| Formula | Symmetry | Case | Theory | Remark | Substitution energy [eV] |
|---|---|---|---|---|---|
| Ta₂Si (ditantalum silicide) | I4/mcm, #140 | Si-site Re (ReSi), 1 out of 8 | HSE06 hybrid DFT | - | 2.01 |
| Mo2Ga2C | P63/mmc | Si substituting for Ga, 1 in 16 | r²SCAN+SOC | doubtful: it includes the strain energy of another functional's geometry | 0.02 |
| In4Al3As6Sb | Cm | Sn substituting for In (site 1 of 4), 1 in 12 | HSE06 hybrid DFT | doubtful: it includes the strain energy of another functional's geometry | 1.41 |
| Ca₅Ge₃H | Fmmm, #69 | Ge-site Bi (BiGe) (9-fold site), 1 out of 12 | PET-MAD-S 1.6 (machine-learned potential) | - | -0.53 |
| AlCdSbSe | R3m, #160 | Sb-site Sn (SnSb), 1 out of 16 | GAM | doubtful: it includes the strain energy of another functional's geometry | 1.39 |
| SnHfO₄ | Pmmm, #47 | Hf-site La (LaHf) (site 2 of 2), 1 out of 4 | r2SCAN meta-GGA | doubtful | 4.68 |
| Zr₅K₄O₁₂ | P-3m1, #164 | K-site Ba (BaK) (site 2 of 2), 1 out of 8 | WC | doubtful: it includes the strain energy of another functional's geometry | -0.67 |
| Au₆MgGe | P4/mmm, #123 | Ge-site As (AsGe), 1 out of 4 | r2SCAN meta-GGA | - | 0.02 |
| Cs₄HClBr₂ | P2/m, #10 | Br-site I (IBr) (site 2 of 2), 1 out of 8 | DFT (PBEsol) | - | 0.43 |
| Pd₃Ru₃Ta₂ | Pmmm, #47 | Pd-site Pt (PtPd) (next to 2 Pd, 6 Ru and 4 Ta), 1 out of 12 | HSE06 hybrid DFT | - | -0.81 |
| Ga₂Te₅ (digallium pentatelluride) | I4/m, #87 | Ga-site Ta (TaGa), 1 out of 8 | HSE06 hybrid DFT | doubtful: it includes the strain energy of another functional's geometry | 1.98 |
| NiPd₃Se₄ | P4₂/m, #84 | Pd-site Bi (BiPd) (site 1 of 2), 1 out of 12 | DFT-LDA | doubtful: it includes the strain energy of another functional's geometry | 0.68 |